intermediate of the gas-phase ligand exchange TiCpCl3 + Al(CH3)3 → Ti(CH3)Cl3 + Al(CH3)2Cp, S = 0, new bonds formed and old bonds not yet broken
functional: ωB97X-D3(BJ)
Al-C bond distance (bond that forms during the reaction): 2.06 Å
MBO(Al–C) for the bond formed during the reaction: 1.00

the reactant complex of the gas-phase protolysis Al(C2H5)3 + CH3CH2OH → Al(CH3CH2O)(C2H5)2 + C2H6, singlet
functional: ωB97X-D3(BJ)
length of the Al–C bond that is cleaved in the reaction: 1.99 Å
MBO(Al–C) for the bond broken during the reaction: 0.98
length of the H–O bond that is cleaved in the reaction: 0.97 Å
MBO(H–O) for the bond broken during the reaction: 0.92
Al-O bond distance (bond that forms during the reaction): 2.00 Å
MBO(Al–O) for the bond formed during the reaction: 0.44

transition structure for formation of Al(CH<sub>3</sub>)ClI and SiH<sub>2</sub>ICH<sub>3</sub> via gas-phase ligand exchange of Al(CH<sub>3</sub>)<sub>2</sub>Cl with SiH<sub>2</sub>I<sub>2</sub>, singlet PES
functional: ωB97X-D3(BJ)
length of the breaking Al–C bond: 2.04 Å
Mayer bond index of the breaking Al···C bond: 0.69
length of the breaking Si–I bond: 2.70 Å
Mayer bond index of the breaking Si···I bond: 0.68
bond-forming Al···I distance: 2.59 Å
forming-bond Al-I Mayer BO: 0.68

pre-reaction complex of the gas-phase protolysis Al(C<sub>2</sub>H<sub>5</sub>)F<sub>2</sub> + HF → AlF<sub>3</sub> + C<sub>2</sub>H<sub>6</sub>, calculated as a singlet
functional: ωB97X-D3(BJ)
length of the Al–C bond that is cleaved in the reaction: 1.93 Å
MBO(Al–C) for the bond broken during the reaction: 1.07
length of the H–F bond that is cleaved in the reaction: 0.95 Å
MBO(H–F) for the bond broken during the reaction: 0.86
Al-F bond distance (bond that forms during the reaction): 2.06 Å
MBO(Al–F) for the bond formed during the reaction: 0.35

pre-reaction complex of the gas-phase protolysis Al(CH<sub>3</sub>O)<sub>2</sub>(CH<sub>3</sub>) + CH<sub>3</sub>OH → Al(CH<sub>3</sub>O)<sub>3</sub> + CH<sub>4</sub>, calculated as a singlet
functional: ωB97X-D3(BJ)
length of the Al–C bond that is cleaved in the reaction: 1.95 Å
MBO(Al–C) for the bond broken during the reaction: 1.10
length of the H–O bond that is cleaved in the reaction: 0.97 Å
MBO(H–O) for the bond broken during the reaction: 0.91
Al-O bond distance (bond that forms during the reaction): 1.98 Å
MBO(Al–O) for the bond formed during the reaction: 0.50

transition state of the gas-phase ligand exchange Ti(CH3)2Cp2 + AlCl3 → Ti(CH3)2CpCl + AlCpCl2, S = 0 pathway, step 1 of 2
functional: ωB97X-D3(BJ)
Al-C bond distance (bond that forms during the reaction): 2.10 Å
MBO(Al–C) for the bond formed during the reaction: 0.68

transition state for the gas-phase protolysis reaction AlH(CH<sub>3</sub>)(OH) + H<sub>2</sub>O → AlH(OH)<sub>2</sub> + CH<sub>4</sub>, singlet PES
functional: ωB97X-D3(BJ)
length of the breaking Al–C bond: 2.11 Å
Mayer bond index of the breaking Al···C bond: 0.68
length of the breaking H–O bond: 1.19 Å
Mayer bond index of the breaking H···O bond: 0.49
bond-forming Al···O distance: 1.87 Å
forming-bond Al-O Mayer BO: 0.67

an intermediate of the gas-phase ligand exchange Ru(CH2CHCH2)2(cod) + Al(CH3)3 → Ru(CH2CHCH2)(CH3)(cod) + Al(CH2CHCH2)(CH3)2, singlet, with both the old and the new bonds; cod: 1,5-cyclooctadiene
functional: ωB97X-D3(BJ)
Al-C bond distance (bond that forms during the reaction): 2.21 Å
MBO(Al–C) for the bond formed during the reaction: 0.40

reaction of Al(CH<sub>3</sub>)<sub>2</sub>Cl with HBr to form Al(CH<sub>3</sub>)BrCl and CH<sub>4</sub> in the gas phase
functional: ωB97X-D3(BJ)
internuclear separation of the reacting Al–C bond in the first reactant: 1.94 Å
BO_Mayer(Al–C) of the reacting bond in reactant 1: 1.10
Hirshfeld charge of Al in the first reactant: 0.58 e
second reactant's reacting H–Br bond length: 1.42 Å
Mayer bond index for the H-Br bond that reacts in the second reactant: 0.99

the reactant complex of the gas-phase ligand exchange Rh(MeCp)(chd) + Al(CH3)3 → Rh(CH3)(chd) + Al(MeCp)(CH3)2, singlet; chd: 1,3-cyclohexadiene
functional: ωB97X-D3(BJ)
Al-C bond distance (bond that forms during the reaction): 2.96 Å
MBO(Al–C) for the bond formed during the reaction: 0.12